Calculated properties

At the DFT-PBE level, Hf<sub>3</sub>ZrO<sub>8</sub> (space group Pmm2) shows a formation energy of -3.49 eV/atom.
At the Stillinger-Weber (force field) level, Cd<sub>2</sub>ZnS<sub>3</sub> (space group C2) (+1% equibiaxial strain in (001)) shows a volume of 23.4 Å³/atom.
According to DFT (r2SCAN), tetragonal Ruddlesden-Popper Sr3Hf2O7 (space group I4/mmm) (+1.6% biaxial strain in the (001) plane) (remark: doubtful) has an energy relative to the unstrained cell of 7.309 meV/atom.
According to PBE+D3(BJ), hexagonal La<sub>2</sub>O<sub>3</sub> (ε_[0001] = -2%, uniaxial) has an electron effective mass of 1.41 m_e.
At the MACE-MPA-0 (machine-learned potential) level, BaCaSn<sub>2</sub>O<sub>6</sub> (space group P4/mmm) shows a bulk modulus of 142 GPa.
According to SevenNet-l3i5 (machine-learned potential), ScGaAl<sub>2</sub>N<sub>4</sub> (space group P-42m) has a bulk modulus of 158 GPa.
At the DFT-PBEsol level, MgZn<sub>3</sub>O<sub>4</sub> (space group Amm2) ((010)-plane biaxial strain: -3.6%, cell clamped out of plane) shows a hole mass (harmonic mean over directions) of 0.647 m_e, an energy relative to the unstrained cell of 34.63 meV/atom and a mean in-plane stress, positive in tension of -13.14 GPa.
According to revPBE, Ag<sub>2</sub>HgBi (space group F-43m) has a density of states within about 0.2 eV of the Fermi level of 0.640 states/eV per atom and a mean Fermi velocity of 7.506 10⁵ m/s.
According to SevenNet-l3i5 (machine-learned potential), PbCaFe<sub>2</sub>O<sub>6</sub> (space group P4/mmm) has a bulk modulus of 115 GPa.
At the LAK level, Nb<sub>6</sub>WC<sub>2</sub>N<sub>5</sub> (space group P3m1) (+1% equibiaxial strain in (0001)) (remark: doubtful: it includes the strain energy of another functional's geometry) shows an energy relative to the unstrained cell of -15.88 meV/atom.
According to DFT-PBEsol, WS3 (space group P4/ncc) (remark: doubtful) has a hole mass (harmonic mean over directions) of 1.674 m_e.
At the DFT (r2SCAN) level, AgAuO (space group P4/mmm) shows a density of states within about 0.2 eV of the Fermi level of 0.223 states/eV per atom and a mean Fermi velocity of 7.531 10⁵ m/s.
At the MACE-MPA-0 (machine-learned potential) level, RuCoCuAl (space group F-43m) (remark: without LO-TO splitting) shows a highest zone-center phonon of 296 cm-1.
At the r2SCAN+D3(BJ) level, PbHgTe<sub>2</sub> (space group R3m) shows a computed smallest direct gap of 0.796 eV.
At the MACE-MPA-0 (machine-learned potential) level, W<sub>6</sub>CoPt (space group P4/mmm) shows a formation energy of 0.11 eV/atom.
According to DFT-PBEsol, Ni<sub>3</sub>Cu<sub>3</sub>Sn<sub>2</sub> (space group Pm) (sheared by +1.5% between the [010] and [001] axes) has a mean distance to the nearest neighbour of 2.555 Å, a shortest distance from Sn to its first shell of neighbours of 2.603 Å and a longest distance from Sn to its first shell of neighbours of 2.734 Å.